Task: estimate the r2SCAN result for orthorhombic Ir1 P1 Se1 in Pca2₁, orthorhombic.
Answer: static k value 17.3